* the gas-phase ligand exchange Ni(CH2CHCH2)2 + AlH3 → NiH(CH2CHCH2) + AlH2(CH2CHCH2): transition-state theory with Eckart tunneling on CCSD(T)//ωB97X-D3(BJ) (remark: not checked against measurements; in ωB97M-V at 300 °C it's limited by the products' separation, so only an upper bound; a large T1 diagnostic; overstated, as the saddle lies below the reactants; the pair may be trapped as a complex; its basis overbinds saddles with such heavy atoms, so the barrier is probably too low) log₁₀ of the second-order rate constant (cm³ molecule⁻¹ s⁻¹) in the infinite-pressure limit at 100 °C -26.4, log₁₀ of the second-order rate constant (cm³ molecule⁻¹ s⁻¹) in the infinite-pressure limit at 200 °C -22.2, log₁₀ of the second-order rate constant (cm³ molecule⁻¹ s⁻¹) in the infinite-pressure limit at 300 °C -19.4, log₁₀ of the second-order rate constant (cm³ molecule⁻¹ s⁻¹) in the infinite-pressure limit at 400 °C -17.5
* gas-phase reaction CoCp(CO) + SiH3NHSiH3 → CoH(N(SiH3)2)Cp(CO), second reactant: a molecular model of an imide bridge; surface modeled: silicon nitride: transition-state theory with Eckart tunneling on PW6B95-D3(BJ)//ωB97X-D3(BJ) (remark: not checked against measurements; needs a change of spin, so may be far slower) log10 k (k in cm³ molecule⁻¹ s⁻¹, 100 °C, singlet path, high-pressure limit) -28.9, log10 k (k in cm³ molecule⁻¹ s⁻¹, 200 °C, singlet path, high-pressure limit) -26.3, log10 k (k in cm³ molecule⁻¹ s⁻¹, 300 °C, singlet path, high-pressure limit) -24.6, log10 k (k in cm³ molecule⁻¹ s⁻¹, 400 °C, singlet path, high-pressure limit) -23.4
* gas-phase proton-transfer reaction BBr3 + CH3OH → BBr2OCH3 + HBr: transition-state theory with Eckart tunneling on r2SCAN-D4//ωB97X-D3(BJ) (remark: the same calculation in ωB97M-V missed its lab check on rates) log₁₀ of the second-order rate constant (cm³ molecule⁻¹ s⁻¹) in the infinite-pressure limit at 100 °C -14.0, log₁₀ of the second-order rate constant (cm³ molecule⁻¹ s⁻¹) in the infinite-pressure limit at 200 °C -14.0, log₁₀ of the second-order rate constant (cm³ molecule⁻¹ s⁻¹) in the infinite-pressure limit at 300 °C -14.0, log₁₀ of the second-order rate constant (cm³ molecule⁻¹ s⁻¹) in the infinite-pressure limit at 400 °C -14.0
* gas-phase ligand substitution of RuCl4 with SiH3N(CH3)2, giving Ru(N(CH3)2)Cl3 and releasing SiH3Cl: transition-state theory with Eckart tunneling on ωB97M-V//ωB97X-D3(BJ) (ωB97X-V for some structures) (remark: not checked against measurements; a ground state's spin is unsure; overstated, as the saddle lies below the reactants) log₁₀ of the second-order rate constant (cm³ molecule⁻¹ s⁻¹) in the infinite-pressure limit at 100 °C -11.5, log₁₀ of the second-order rate constant (cm³ molecule⁻¹ s⁻¹) in the infinite-pressure limit at 200 °C -12.4, log₁₀ of the second-order rate constant (cm³ molecule⁻¹ s⁻¹) in the infinite-pressure limit at 300 °C -13.0, log₁₀ of the second-order rate constant (cm³ molecule⁻¹ s⁻¹) in the infinite-pressure limit at 400 °C -13.3
* gas-phase silylation reaction Al(C2H5)3 + SiH4 → Al(C2H5)2(SiH3) + C2H6: transition-state theory with Eckart tunneling on PW6B95-D3(BJ)//ωB97X-D3(BJ) (remark: not checked against measurements) log₁₀ of the second-order rate constant (cm³ molecule⁻¹ s⁻¹) in the infinite-pressure limit at 100 °C -27.9, log₁₀ of the second-order rate constant (cm³ molecule⁻¹ s⁻¹) in the infinite-pressure limit at 200 °C -24.8, log₁₀ of the second-order rate constant (cm³ molecule⁻¹ s⁻¹) in the infinite-pressure limit at 300 °C -22.7, log₁₀ of the second-order rate constant (cm³ molecule⁻¹ s⁻¹) in the infinite-pressure limit at 400 °C -21.2
* PtCl(CO)2 + SiCl4 abstraction channel of the gas-phase PtCl2(CO)2 + SiCl3 reaction: transition-state theory with Eckart tunneling on PBE0-D3(BJ)//ωB97X-D3(BJ) (remark: not checked against measurements; overstated, as the saddle lies below the reactants; strong spin-orbit coupling is left out) log₁₀ of the second-order rate constant (cm³ molecule⁻¹ s⁻¹) in the infinite-pressure limit at 100 °C -10.2, log₁₀ of the second-order rate constant (cm³ molecule⁻¹ s⁻¹) in the infinite-pressure limit at 200 °C -11.2, log₁₀ of the second-order rate constant (cm³ molecule⁻¹ s⁻¹) in the infinite-pressure limit at 300 °C -11.8, log₁₀ of the second-order rate constant (cm³ molecule⁻¹ s⁻¹) in the infinite-pressure limit at 400 °C -12.3
* gas-phase silylation reaction ZrF4 + Si2H6 → Zr(SiH3)F3 + SiH3F: transition-state theory with Eckart tunneling on PW6B95-D3(BJ)//ωB97X-D3(BJ) (remark: not checked against measurements) log₁₀ of the second-order rate constant (cm³ molecule⁻¹ s⁻¹) in the infinite-pressure limit at 100 °C -31.9, log₁₀ of the second-order rate constant (cm³ molecule⁻¹ s⁻¹) in the infinite-pressure limit at 200 °C -28.1, log₁₀ of the second-order rate constant (cm³ molecule⁻¹ s⁻¹) in the infinite-pressure limit at 300 °C -25.6, log₁₀ of the second-order rate constant (cm³ molecule⁻¹ s⁻¹) in the infinite-pressure limit at 400 °C -23.8
* gas-phase reaction MoCl5 + SiH(OSiH3)3 → MoHCl4 + SiCl(OSiH3)3, second reactant: a molecular model of a hydride; surface modeled: silica: transition-state theory with Eckart tunneling on PBE0-D3(BJ)//ωB97X-D3(BJ) (remark: not checked against measurements) log₁₀ of the second-order rate constant (cm³ molecule⁻¹ s⁻¹) in the infinite-pressure limit at 100 °C -20.1, log₁₀ of the second-order rate constant (cm³ molecule⁻¹ s⁻¹) in the infinite-pressure limit at 200 °C -19.3, log₁₀ of the second-order rate constant (cm³ molecule⁻¹ s⁻¹) in the infinite-pressure limit at 300 °C -18.7, log₁₀ of the second-order rate constant (cm³ molecule⁻¹ s⁻¹) in the infinite-pressure limit at 400 °C -18.3
* gas-phase insertion NbH3Cp2 + SiH2 → NbH2(SiH3)Cp2: transition-state theory with Eckart tunneling on r2SCAN-D4//ωB97X-D3(BJ) (remark: the same calculation in ωB97M-V missed its lab check on rates; in ωB97M-V at 300 °C it's limited by collisions, so only an upper bound; overstated, as the saddle lies below the reactants; may be far slower at low pressure) log₁₀ of the second-order rate constant (cm³ molecule⁻¹ s⁻¹) in the infinite-pressure limit at 100 °C -9.4, log₁₀ of the second-order rate constant (cm³ molecule⁻¹ s⁻¹) in the infinite-pressure limit at 200 °C -9.3, log₁₀ of the second-order rate constant (cm³ molecule⁻¹ s⁻¹) in the infinite-pressure limit at 300 °C -9.3, log₁₀ of the second-order rate constant (cm³ molecule⁻¹ s⁻¹) in the infinite-pressure limit at 400 °C -9.2
* gas-phase reaction H2O + cyclo[OSiH2OSiH2] → HOSiH2OSiH2OH, second reactant: a molecular model of a siloxane ring of two Si; surface modeled: silica: transition-state theory with Eckart tunneling on PW6B95-D3(BJ)//ωB97X-D3(BJ) (remark: not checked against measurements) log₁₀ of the second-order rate constant (cm³ molecule⁻¹ s⁻¹) in the infinite-pressure limit at 100 °C -19.7, log₁₀ of the second-order rate constant (cm³ molecule⁻¹ s⁻¹) in the infinite-pressure limit at 200 °C -18.3, log₁₀ of the second-order rate constant (cm³ molecule⁻¹ s⁻¹) in the infinite-pressure limit at 300 °C -17.3, log₁₀ of the second-order rate constant (cm³ molecule⁻¹ s⁻¹) in the infinite-pressure limit at 400 °C -16.6
* abstraction reaction SnCl4 + H → SnCl3 + HCl in the gas phase: transition-state theory with Eckart tunneling on PW6B95-D3(BJ)//ωB97X-D3(BJ) log₁₀ of the second-order rate constant (cm³ molecule⁻¹ s⁻¹) in the infinite-pressure limit at 100 °C -12.3, log₁₀ of the second-order rate constant (cm³ molecule⁻¹ s⁻¹) in the infinite-pressure limit at 200 °C -11.8, log₁₀ of the second-order rate constant (cm³ molecule⁻¹ s⁻¹) in the infinite-pressure limit at 300 °C -11.4, log₁₀ of the second-order rate constant (cm³ molecule⁻¹ s⁻¹) in the infinite-pressure limit at 400 °C -11.2
* exchange reaction BBr3(g) + AlH3(g) → BHBr2(g) + AlH2Br(g): transition-state theory with Eckart tunneling on CCSD(T)//ωB97X-D3(BJ) (remark: not checked against measurements; in ωB97M-V at 300 °C it's limited by collisions, so only an upper bound; overstated, as the saddle lies below the reactants; its basis overbinds saddles with such heavy atoms, so the barrier is probably too low) log₁₀ of the second-order rate constant (cm³ molecule⁻¹ s⁻¹) in the infinite-pressure limit at 100 °C -9.4, log₁₀ of the second-order rate constant (cm³ molecule⁻¹ s⁻¹) in the infinite-pressure limit at 200 °C -9.3, log₁₀ of the second-order rate constant (cm³ molecule⁻¹ s⁻¹) in the infinite-pressure limit at 300 °C -9.3, log₁₀ of the second-order rate constant (cm³ molecule⁻¹ s⁻¹) in the infinite-pressure limit at 400 °C -9.2
* Ru(dmbd)(CO)2(g) + HCl(g) → RuH(dmbd)Cl(CO)2(g) (oxidative addition), dmbd: 2,3-dimethylbutadiene: transition-state theory with Eckart tunneling on PW6B95-D3(BJ)//ωB97X-D3(BJ) (remark: the same calculation in ωB97M-V missed its lab check on rates; part of the path wasn't followed, so the barrier may be higher; one step's saddle wasn't found in DFT; overstated, as the saddle lies below the reactants; may be far slower at low pressure) log₁₀ of the second-order rate constant (cm³ molecule⁻¹ s⁻¹) in the infinite-pressure limit at 100 °C -11.1, log₁₀ of the second-order rate constant (cm³ molecule⁻¹ s⁻¹) in the infinite-pressure limit at 200 °C -11.6, log₁₀ of the second-order rate constant (cm³ molecule⁻¹ s⁻¹) in the infinite-pressure limit at 300 °C -11.9, log₁₀ of the second-order rate constant (cm³ molecule⁻¹ s⁻¹) in the infinite-pressure limit at 400 °C -12.1
* the gas-phase oxidative addition Mo(CO)5 + CH4 → MoH(CH3)(CO)5: transition-state theory with Eckart tunneling on r2SCAN-D4//ωB97X-D3(BJ) (remark: the same calculation in ωB97M-V missed its lab check on rates; may be far slower at low pressure) log₁₀ of the second-order rate constant (cm³ molecule⁻¹ s⁻¹) in the infinite-pressure limit at 100 °C -27.6, log₁₀ of the second-order rate constant (cm³ molecule⁻¹ s⁻¹) in the infinite-pressure limit at 200 °C -24.3, log₁₀ of the second-order rate constant (cm³ molecule⁻¹ s⁻¹) in the infinite-pressure limit at 300 °C -22.1, log₁₀ of the second-order rate constant (cm³ molecule⁻¹ s⁻¹) in the infinite-pressure limit at 400 °C -20.6
* exchange reaction SnCl4(g) + Si2H6(g) → SnHCl3(g) + SiH3SiH2Cl(g): transition-state theory with Eckart tunneling on PW6B95-D3(BJ)//ωB97X-D3(BJ) (remark: not checked against measurements) log₁₀ of the second-order rate constant (cm³ molecule⁻¹ s⁻¹) in the infinite-pressure limit at 100 °C -30.5, log₁₀ of the second-order rate constant (cm³ molecule⁻¹ s⁻¹) in the infinite-pressure limit at 200 °C -27.0, log₁₀ of the second-order rate constant (cm³ molecule⁻¹ s⁻¹) in the infinite-pressure limit at 300 °C -24.7, log₁₀ of the second-order rate constant (cm³ molecule⁻¹ s⁻¹) in the infinite-pressure limit at 400 °C -23.0
* formation of Ru(CH2CHCHCH2)(SiH3)2(CO)2 from Ru(CH2CHCHCH2)(CO)2 and Si2H6 by gas-phase oxidative addition: transition-state theory with Eckart tunneling on PW6B95-D3(BJ)//ωB97X-D3(BJ) (remark: the same calculation in ωB97M-V missed its lab check on rates; overstated, as the saddle lies below the reactants; may be far slower at low pressure) log₁₀ of the second-order rate constant (cm³ molecule⁻¹ s⁻¹) in the infinite-pressure limit at 100 °C -12.1, log₁₀ of the second-order rate constant (cm³ molecule⁻¹ s⁻¹) in the infinite-pressure limit at 200 °C -12.8, log₁₀ of the second-order rate constant (cm³ molecule⁻¹ s⁻¹) in the infinite-pressure limit at 300 °C -13.2, log₁₀ of the second-order rate constant (cm³ molecule⁻¹ s⁻¹) in the infinite-pressure limit at 400 °C -13.5
* the gas-phase abstraction Ru(C2H5)Cp(CO)2 + OH → Ru(C2H4)Cp(CO)2 + H2O: transition-state theory with Eckart tunneling on r2SCAN-D4//ωB97X-D3(BJ) (remark: not checked against measurements; overstated, as the saddle lies below the reactants) log₁₀ of the second-order rate constant (cm³ molecule⁻¹ s⁻¹) in the infinite-pressure limit at 100 °C -9.6, log₁₀ of the second-order rate constant (cm³ molecule⁻¹ s⁻¹) in the infinite-pressure limit at 200 °C -10.2, log₁₀ of the second-order rate constant (cm³ molecule⁻¹ s⁻¹) in the infinite-pressure limit at 300 °C -10.6, log₁₀ of the second-order rate constant (cm³ molecule⁻¹ s⁻¹) in the infinite-pressure limit at 400 °C -10.9
* gas-phase reaction HfCl4 + cyclo[NHSiH2NHSiH2] → Hf(cyclo[NSiH2NHSiH2])Cl3 + HCl, second reactant: a molecular model of a silazane ring of two Si; surface modeled: silicon nitride: transition-state theory with Eckart tunneling on PW6B95-D3(BJ)//ωB97X-D3(BJ) (remark: not checked against measurements; a structure keeps a stray imaginary mode) log₁₀ of the second-order rate constant (cm³ molecule⁻¹ s⁻¹) in the infinite-pressure limit at 100 °C -21.1, log₁₀ of the second-order rate constant (cm³ molecule⁻¹ s⁻¹) in the infinite-pressure limit at 200 °C -19.7, log₁₀ of the second-order rate constant (cm³ molecule⁻¹ s⁻¹) in the infinite-pressure limit at 300 °C -18.8, log₁₀ of the second-order rate constant (cm³ molecule⁻¹ s⁻¹) in the infinite-pressure limit at 400 °C -18.1
* gas-phase silylation reaction NbI5 + SiH4 → Nb(SiH3)I4 + HI: transition-state theory with Eckart tunneling on ωB97M-V//ωB97X-D3(BJ) (remark: not checked against measurements) log₁₀ of the second-order rate constant (cm³ molecule⁻¹ s⁻¹) in the infinite-pressure limit at 100 °C -26.2, log₁₀ of the second-order rate constant (cm³ molecule⁻¹ s⁻¹) in the infinite-pressure limit at 200 °C -23.5, log₁₀ of the second-order rate constant (cm³ molecule⁻¹ s⁻¹) in the infinite-pressure limit at 300 °C -21.7, log₁₀ of the second-order rate constant (cm³ molecule⁻¹ s⁻¹) in the infinite-pressure limit at 400 °C -20.4
* the gas-phase abstraction BCl3 + SiCl3 → BCl2 + SiCl4: transition-state theory with Eckart tunneling on ωB97M-V//ωB97X-D3(BJ) log₁₀ of the second-order rate constant (cm³ molecule⁻¹ s⁻¹) in the infinite-pressure limit at 100 °C -23.8, log₁₀ of the second-order rate constant (cm³ molecule⁻¹ s⁻¹) in the infinite-pressure limit at 200 °C -21.9, log₁₀ of the second-order rate constant (cm³ molecule⁻¹ s⁻¹) in the infinite-pressure limit at 300 °C -20.6, log₁₀ of the second-order rate constant (cm³ molecule⁻¹ s⁻¹) in the infinite-pressure limit at 400 °C -19.7
* exchange reaction SiH2Cl2(g) + Zn(C2H5)2(g) → SiHCl2CH2CH3(g) + ZnH(C2H5)(g): transition-state theory with Eckart tunneling on r2SCAN-D4//ωB97X-D3(BJ) (remark: not checked against measurements) log₁₀ of the second-order rate constant (cm³ molecule⁻¹ s⁻¹) in the infinite-pressure limit at 100 °C -28.4, log₁₀ of the second-order rate constant (cm³ molecule⁻¹ s⁻¹) in the infinite-pressure limit at 200 °C -25.7, log₁₀ of the second-order rate constant (cm³ molecule⁻¹ s⁻¹) in the infinite-pressure limit at 300 °C -23.9, log₁₀ of the second-order rate constant (cm³ molecule⁻¹ s⁻¹) in the infinite-pressure limit at 400 °C -22.6
* gas-phase ligand exchange MoH2Cp2 + SiH2I2 → MoHCp2I + SiH3I: transition-state theory with Eckart tunneling on PW6B95-D3(BJ)//ωB97X-D3(BJ) (remark: not checked against measurements; part of the path wasn't followed, so the barrier may be higher) log₁₀ of the second-order rate constant (cm³ molecule⁻¹ s⁻¹) in the infinite-pressure limit at 100 °C -25.9, log₁₀ of the second-order rate constant (cm³ molecule⁻¹ s⁻¹) in the infinite-pressure limit at 200 °C -23.7, log₁₀ of the second-order rate constant (cm³ molecule⁻¹ s⁻¹) in the infinite-pressure limit at 300 °C -22.2, log₁₀ of the second-order rate constant (cm³ molecule⁻¹ s⁻¹) in the infinite-pressure limit at 400 °C -21.1
* formation of Rh(NH2)2Cl(CO) from RhCl(CO) and N2H4 by gas-phase oxidative addition: transition-state theory with Eckart tunneling on PW6B95-D3(BJ)//ωB97X-D3(BJ) (remark: the same calculation in ωB97M-V missed its lab check on rates; part of the path wasn't followed, so the barrier may be higher; needs a change of spin, so may be far slower; a far lower saddle may exist; may be far slower at low pressure; another path may be far faster) log10 of the triplet-channel high-pressure limiting rate coefficient in cm³ molecule⁻¹ s⁻¹ at 100 °C -21.3, log10 of the triplet-channel high-pressure limiting rate coefficient in cm³ molecule⁻¹ s⁻¹ at 200 °C -19.6, log10 of the triplet-channel high-pressure limiting rate coefficient in cm³ molecule⁻¹ s⁻¹ at 300 °C -18.5, log10 of the triplet-channel high-pressure limiting rate coefficient in cm³ molecule⁻¹ s⁻¹ at 400 °C -17.6
* gas-phase silylation reaction CoCl2 + SiH4 → Co(SiH3)Cl + HCl: transition-state theory with Eckart tunneling on ωB97M-V//ωB97X-D3(BJ) (remark: not checked against measurements) log₁₀ of the second-order rate constant (cm³ molecule⁻¹ s⁻¹) in the infinite-pressure limit at 100 °C -30.7, log₁₀ of the second-order rate constant (cm³ molecule⁻¹ s⁻¹) in the infinite-pressure limit at 200 °C -26.5, log₁₀ of the second-order rate constant (cm³ molecule⁻¹ s⁻¹) in the infinite-pressure limit at 300 °C -23.8, log₁₀ of the second-order rate constant (cm³ molecule⁻¹ s⁻¹) in the infinite-pressure limit at 400 °C -21.8
* the gas-phase protolysis TiCl4 + (CH3)2NNH2 → Ti(CH3N(CH3)NH)Cl3 + HCl: transition-state theory with Eckart tunneling on PW6B95-D3(BJ)//ωB97X-D3(BJ) (remark: the same calculation in ωB97M-V missed its lab check on rates) log₁₀ of the second-order rate constant (cm³ molecule⁻¹ s⁻¹) in the infinite-pressure limit at 100 °C -16.6, log₁₀ of the second-order rate constant (cm³ molecule⁻¹ s⁻¹) in the infinite-pressure limit at 200 °C -16.3, log₁₀ of the second-order rate constant (cm³ molecule⁻¹ s⁻¹) in the infinite-pressure limit at 300 °C -16.0, log₁₀ of the second-order rate constant (cm³ molecule⁻¹ s⁻¹) in the infinite-pressure limit at 400 °C -15.8
* abstraction reaction ZnCl2 + H → ZnCl + HCl in the gas phase: transition-state theory with Eckart tunneling on CCSD(T)//ωB97X-D3(BJ) (remark: this method's rates of abstraction were about tenfold off measurements; its basis overbinds saddles with such heavy atoms, so the barrier is probably too low) log₁₀ of the second-order rate constant (cm³ molecule⁻¹ s⁻¹) in the infinite-pressure limit at 100 °C -14.6, log₁₀ of the second-order rate constant (cm³ molecule⁻¹ s⁻¹) in the infinite-pressure limit at 200 °C -13.5, log₁₀ of the second-order rate constant (cm³ molecule⁻¹ s⁻¹) in the infinite-pressure limit at 300 °C -12.8, log₁₀ of the second-order rate constant (cm³ molecule⁻¹ s⁻¹) in the infinite-pressure limit at 400 °C -12.3
* gas-phase protolysis Rh(EtCp)(CO)2 + HI → RhI(CO)2 + EtCpH, EtCpH: 1-ethylcyclopentadiene: transition-state theory with Eckart tunneling on PW6B95-D3(BJ)//ωB97X-D3(BJ) (remark: the same calculation in ωB97M-V missed its lab check on rates) log₁₀ of the second-order rate constant (cm³ molecule⁻¹ s⁻¹) in the infinite-pressure limit at 100 °C -23.7, log₁₀ of the second-order rate constant (cm³ molecule⁻¹ s⁻¹) in the infinite-pressure limit at 200 °C -21.6, log₁₀ of the second-order rate constant (cm³ molecule⁻¹ s⁻¹) in the infinite-pressure limit at 300 °C -20.2, log₁₀ of the second-order rate constant (cm³ molecule⁻¹ s⁻¹) in the infinite-pressure limit at 400 °C -19.2
* exchange reaction IrF6(g) + Al(CH3)2Cl(g) → IrClF5(g) + Al(CH3)2F(g): transition-state theory with Eckart tunneling on PBE0-D3(BJ)//ωB97X-D3(BJ) (remark: not checked against measurements; in ωB97M-V at 300 °C it's limited by collisions, so only an upper bound; overstated, as the saddle lies below the reactants; the pair may be trapped as a complex; strong spin-orbit coupling is left out) log₁₀ of the second-order rate constant (cm³ molecule⁻¹ s⁻¹) in the infinite-pressure limit at 100 °C -9.6, log₁₀ of the second-order rate constant (cm³ molecule⁻¹ s⁻¹) in the infinite-pressure limit at 200 °C -9.5, log₁₀ of the second-order rate constant (cm³ molecule⁻¹ s⁻¹) in the infinite-pressure limit at 300 °C -9.5, log₁₀ of the second-order rate constant (cm³ molecule⁻¹ s⁻¹) in the infinite-pressure limit at 400 °C -9.5
* gas-phase ligand exchange Pt(MeCp)(CH3)3 + AlCl3 → Pt(CH3)3Cl + Al(MeCp)Cl2: transition-state theory with Eckart tunneling on PBE0-D3(BJ)//ωB97X-D3(BJ) (remark: not checked against measurements; in ωB97M-V at 300 °C it's limited by the products' separation, so only an upper bound; overstated, as the saddle lies below the reactants) log₁₀ of the second-order rate constant (cm³ molecule⁻¹ s⁻¹) in the infinite-pressure limit at 100 °C -20.4, log₁₀ of the second-order rate constant (cm³ molecule⁻¹ s⁻¹) in the infinite-pressure limit at 200 °C -17.8, log₁₀ of the second-order rate constant (cm³ molecule⁻¹ s⁻¹) in the infinite-pressure limit at 300 °C -16.1, log₁₀ of the second-order rate constant (cm³ molecule⁻¹ s⁻¹) in the infinite-pressure limit at 400 °C -15.0
* gas-phase reaction Hf(CH3O)(MeCp)2(CH3) + HOSiH2OSiH2OH → Hf(OSiH2OSiH2OH)(CH3O)(MeCp)2 + CH4, second reactant: a molecular model of a pair of neighbouring silanols; surface modeled: silica: transition-state theory with Eckart tunneling on PW6B95-D3(BJ)//ωB97X-D3(BJ) (remark: not checked against measurements; a proton relay through the neighboring OH wasn't searched, and can be far lower) log₁₀ of the second-order rate constant (cm³ molecule⁻¹ s⁻¹) in the infinite-pressure limit at 100 °C -19.1, log₁₀ of the second-order rate constant (cm³ molecule⁻¹ s⁻¹) in the infinite-pressure limit at 200 °C -18.9, log₁₀ of the second-order rate constant (cm³ molecule⁻¹ s⁻¹) in the infinite-pressure limit at 300 °C -18.8, log₁₀ of the second-order rate constant (cm³ molecule⁻¹ s⁻¹) in the infinite-pressure limit at 400 °C -18.7
* gas-phase reaction Ru(chd)(CO)2 + Si(OH)2(OSiH3)2 → RuH(OSi(OH)(OSiH3)2)(chd)(CO)2, second reactant: a molecular model of a geminal silanol; surface modeled: silica; chd: 1,3-cyclohexadiene: transition-state theory with Eckart tunneling on ωB97M-V//ωB97X-D3(BJ) (remark: not checked against measurements) log₁₀ of the second-order rate constant (cm³ molecule⁻¹ s⁻¹) in the infinite-pressure limit at 100 °C -25.2, log₁₀ of the second-order rate constant (cm³ molecule⁻¹ s⁻¹) in the infinite-pressure limit at 200 °C -23.6, log₁₀ of the second-order rate constant (cm³ molecule⁻¹ s⁻¹) in the infinite-pressure limit at 300 °C -22.5, log₁₀ of the second-order rate constant (cm³ molecule⁻¹ s⁻¹) in the infinite-pressure limit at 400 °C -21.7
* the gas-phase reaction MoO2Br2 + SiH3NHSiH3 → MoO2(N(SiH3)2)Br + HBr, second reactant: a molecular model of an imide bridge; surface modeled: silicon nitride: transition-state theory with Eckart tunneling on ωB97M-V//ωB97X-D3(BJ) (remark: not checked against measurements) log₁₀ of the second-order rate constant (cm³ molecule⁻¹ s⁻¹) in the infinite-pressure limit at 100 °C -25.5, log₁₀ of the second-order rate constant (cm³ molecule⁻¹ s⁻¹) in the infinite-pressure limit at 200 °C -23.4, log₁₀ of the second-order rate constant (cm³ molecule⁻¹ s⁻¹) in the infinite-pressure limit at 300 °C -22.0, log₁₀ of the second-order rate constant (cm³ molecule⁻¹ s⁻¹) in the infinite-pressure limit at 400 °C -20.9